DFT results

Calculations on the (110) ScAgZn$_{2}$ surface [Fm$\bar{3}$m, no. 225] (slab thickness = 18.0 Å) with r2SCAN meta-GGA yield a DOS within ~0.2 eV of E$_{F}$ of 0.361 states/eV per atom.

Calculations on a neutral Cu$_{i}$ center in Au$_{2}$SnSb$_{2}$ [R$\bar{3}$m, no. 166] (35-atom simulation cell, with respect to the elemental phases) with DFT (PBEsol) (remark: doubtful) yield a defect formation energy of 0.35 eV.